Simulation summary

## uncovered (110) face of tungsten, C atom (in C8H22MoN4; bonded to 3 H and N; one of 5 alike) of reacted Mo(NMe2)4 (split into C8H22MoN4 (on W) and 2 × H (on W)), coverage 0.88 per nm²
r2SCAN+rVV10 results
remark: other products may be lower
shortest C–H bond length: 1.09 angstrom
C-H bond length (max): 1.10 angstrom
bonded C–N distance: 1.48 angstrom
height above the topmost non-hydrogen atom of the adsorbate-free surface: 3.1 angstrom

## amorphous InGaZnO4 (a-InGaZnO4), Ga atom (bonded to 4 O; 3.27 Å from the defect) at an O vacancy holding two H (charge 0; as two H on metals; the missing O was bonded to 1 In, 1 Ga and 1 Zn; nearest metals Ga at 1.8 Å, Zn at 2.2 Å, In at 2.3 Å, Zn at 2.8 Å and Ga at 3.6 Å)
r2SCAN results
remark: such values missed their lab check; a learned potential made the glass; includes a lasting rearrangement of the glass
C_Q(⁷¹Ga): -5.6 MHz
quadrupolar asymmetry parameter η_Q: 0.62

## amorphous HfO2, reaction Hf-O + H2O → Hf-OH + H-O of one molecule with one Hf-O bond, mean over 3 typical bonds
r2SCAN on r2SCAN+rVV10 geometries results
remark: the same calculation in r2SCAN+rVV10 missed its lab check on reaction energies; a learned potential made the glass; the search is unsure in glasses with a metal; many such bonds gave no path; at some sites the attacked bond doesn't fully break; the search may have missed a lower form; at some sites it includes a lasting rearrangement of the glass
product-state energy with the free molecule plus empty glass as the zero of energy (negative = more stable): 0.86 eV

## gas-phase reaction AlH2I → AlI + H2
RPBE//PBE0-D3(BJ) results
remark: not checked against measurements
heat of reaction, ΔH, at 298 K: 47.9 kJ mol⁻¹

## gaseous SeH(NMe2)⁺, doublet, cation of: (dimethylamido)hydridoselenium
ωB97X-D3(BJ) results
Se Hirshfeld charge: 0.42 e
Hirshfeld partial charge on the terminal hydrogen bound to the central selenium: 0.10 e
Hirshfeld charge of the dimethylamido group: 0.47 e
Hirshfeld atomic spin population of selenium: 0.39
Hirshfeld spin population on the terminal H atom bonded to the central Se: 0.01
Hirshfeld spin population on the dimethylamido ligand: 0.60

## hydrogen-terminated Si(001)-2×1 surface, in-plane strain +1.5% (positive = tensile), reaction Si2H6(g) + H* → SiH3* + SiH4(g) (exchange with a surface group; the molecule's Si atom gives one of its own H atoms to the leaving group, and takes the surface's) at a surface Si atom, 2.44 nm² cell
r2SCAN+rVV10 results
ZPE shift of the forward reaction barrier, from the adsorbed state: -0.04 eV
ΔZPE of the transition state relative to the separated reactants: 0.00 eV
zero-point vibrational contribution to ΔE_ads in the pre-reaction state: 0.04 eV
ZPE(separated products) − ZPE(separated reactants): -0.01 eV

## SnS-type monolayer of GeSe in its polar form, doped by two symmetric gates, carriers at 300 K, atoms held fixed
r2SCAN+rVV10 results
remark: not checked against measurements; rough if the carriers fill a light pocket
Fermi level (VBM set to zero) when doped with 10×10¹³ holes per square centimetre: -252 meV
Fermi level (VBM set to zero) when doped with 3×10¹³ holes per square centimetre: -100 meV
Fermi level (VBM set to zero) when doped with 1×10¹³ holes per square centimetre: -25 meV
Fermi energy minus conduction-band-edge energy for a 2D electron concentration of 1×10¹³ cm⁻²: 20 meV
Fermi energy minus conduction-band-edge energy for a 2D electron concentration of 3×10¹³ cm⁻²: 46 meV

## non-crystalline TiO2 with 4.1 surface OH groups per square nanometer, reaction [C2H3O2]* + TiCl4 → Cl* + [C2H3O2]TiCl3* at a full inhibitor layer of acetic acid (bound by AcOH + OH* → C2H3O2* + H2O; 4.1 per nm²), less one molecule per cell,, 1.46 nm² cell, gas at 10 Pa
transition-state theory on rev-vdW-DF2//r2SCAN+rVV10 results
remark: not checked against measurements; one patch of a glass that a learned potential made; the product can fall back, so it assumes a further step that takes 1 s; with estimated vibrations
log10(r_net / s⁻¹) per site at 150 °C, competing reactions neglected: -6.2
log10(r_net / s⁻¹) per site at 250 °C, competing reactions neglected: -7.4
log10(r_net / s⁻¹) per site at 350 °C, competing reactions neglected: -8.4

## perovskite SrTiO3 with 7 Hf for Ti in 8 formula units, one quasi-random cell, stress-free, space group P-1, pseudocubic axes a ≤ b ≤ c
PBEsol on r2SCAN+rVV10 geometries results
remark: this method missed its lab check
electronic contribution to the permittivity along a: 4.62
high-frequency dielectric constant along b: 4.64
optical permittivity ε_∞ along c: 4.65

## CH3C on the (211) surface of rhodium
optB88-vdW//rev-vdW-DF2 results
remark: the same calculation in rev-vdW-DF2 missed its lab check
formation energy ΔE_f with respect to gaseous CH4 and H2: 0.97 eV

## gaseous GeO(OH)2, name: dihydroxooxogermanium
binary-encounter-Bethe (BEB) theory on Hartree-Fock orbitals with an ωB97M-V threshold results
remark: not checked against measurements
Maxwell-averaged electron ionisation rate coefficient ⟨σv⟩ at T_e = 2 eV: 1.2e-16 m³/s
Maxwell-averaged electron ionisation rate coefficient ⟨σv⟩ at T_e = 3 eV: 1.1e-15 m³/s
Maxwell-averaged electron ionisation rate coefficient ⟨σv⟩ at T_e = 5 eV: 7.9e-15 m³/s
Maxwell-averaged electron ionisation rate coefficient ⟨σv⟩ at T_e = 10 eV: 4.5e-14 m³/s

## reaction H2* → 2 H* on Mo(110) precovered with 1.1 PhEt per nm², 1.75 nm² cell, PhEt: ethylbenzene
optB88-vdW//rev-vdW-DF2 results
remark: the same calculation in rev-vdW-DF2 missed its lab check on clean surfaces' barriers; the clean surface's cell may differ in width
difference in gas-referenced transition-state energy between the covered and clean surfaces (covered − clean): 0.00 eV